r2SCAN+rVV10 gives HfCl4 adsorbed on a full inhibitor layer of trimethoxy(propyl)silane (bound by Si(nPr)(OMe)3 → SiC5H13O2* + CH3O*; 1.7 per nm²), less one molecule per cell, on TiN (100), bare (in-plane cell area 1.78 nm²) (remark: its electronic state is in doubt) a nearest-neighbour distance from the molecule's Cl to surface Ti of 2.54 Å, a nearest-neighbour distance from the molecule's Hf to surface N of 2.20 Å, a d_min(Hf_molecule–O_inhibitor) of 2.04 Å, a vertical distance of the precursor's Hf above the undisturbed layer's highest heavy atom of -2.0 Å and a q_Bader of the adsorbed molecule of -0.45 e.
transition-state theory on optB88-vdW//r2SCAN+rVV10 gives the reaction Hf(NMe2)4 → Hf(NMe2)3* + NMe2* (Hf(NMe2)4 = tetrakis(dimethylamido)hafnium) at a full inhibitor layer of butylsilane (bound by SiH3(nBu) → SiC4H10* + H2; 6.3 per nm²), less one molecule per cell, on bare ruthenium(0001) (supercell area 1.57 nm², p_gas = 10 Pa) (remark: not checked against measurements; a surface atom is drawn up, over an unknown barrier; from a constrained structure, not a true saddle; the final products' energy is unknown; the reference layer relaxed to a lower form; with estimated vibrations) a common logarithm of the net per-site reaction rate in s⁻¹ at 150 °C, competition from other reactions ignored of -76.6, a common logarithm of the net per-site reaction rate in s⁻¹ at 250 °C, competition from other reactions ignored of -63.2 and a common logarithm of the net per-site reaction rate in s⁻¹ at 350 °C, competition from other reactions ignored of -54.1.
transition-state theory on r2SCAN+rVV10 gives the reaction AlMe2(OiPr) → AlC4H10O* + CH3* (AlMe2(OiPr) = isopropoxodimethylaluminium) at a full inhibitor layer of aniline (bound by aniline → C6H6N* + ½ H2; 2.7 per nm²) on bare tungsten(110) (supercell area 1.48 nm², p_gas = 10 Pa) (remark: not checked against measurements; an unconfirmed saddle; the inhibitors move aside, over an unknown barrier; the top may be a constrained point on the way into the layer; with estimated vibrations) a log10 of the attempt frequency for reaction from the adsorbed state in s⁻¹ at 250 °C of 13.1 and a log10 of the surface reaction rate constant relative to the adsorbed state, k in s⁻¹, T = 250 °C of 1.9.
r2SCAN+rVV10 predicts that the reaction O-H* + Hf(NMe2)4 → O-Hf(NMe2)3* + HNMe2 (Hf(NMe2)4 = tetrakis(dimethylamido)hafnium) at a full inhibitor layer of butanoic acid (bound by nPrCOOH + OH* → C4H7O2* + H2O; 5.0 per nm²), less one molecule per cell, on a-HfO2 (6.7 OH/nm²) (in-plane cell area 1.19 nm²) (remark: not checked against measurements; a surface atom is drawn up, over an unknown barrier; one patch of a glass that a learned potential made) has a reaction energy from the separated reactants to the adsorbed products of -0.76 eV and a ΔE, separated reactants → separated products of -0.22 eV.
transition-state theory on r2SCAN+rVV10 gives the reaction Ru(dmpd)* + H2 → RuH* + Hdmpd on methylated amorphous SiO2 (a model of SiOCH), with 2.8 Si-CH3 and 1.4 OH per nm², carrying the product of O-H* + Ru(dmpd)2 → O-Ru(dmpd)* + Hdmpd (1.45 nm² cell, gas at 10 Pa) (remark: not checked against measurements; one patch of a glass that a learned potential made; the precursor's own reaction is doubtful; the slab may have a lower form) an Arrhenius activation energy for desorption of the gaseous product at 250 °C of 3.46 eV, a log10(ν_des / s⁻¹) of the gaseous product at 250 °C of 20.9 and a log10 of the desorption rate constant of the gaseous product in s⁻¹ at 250 °C of -12.4.
rev-vdW-DF2//r2SCAN+rVV10 predicts that the reaction [C6H6N]* + HfCp2Me2 → Me* + [C6H6N]Hf(C5H5)2Me (HfCp2Me2 = bis(cyclopentadienyl)dimethylhafnium) at a full inhibitor layer of aniline (bound by aniline → C6H6N* + ½ H2; 5.4 per nm²), less one molecule per cell, on bare copper(111) (in-plane cell area 1.48 nm²) (remark: not checked against measurements; a surface atom is drawn up, over an unknown barrier) has a reaction energy from the separated reactants to the adsorbed products of 0.25 eV and a ΔE, separated reactants → separated products of 1.34 eV.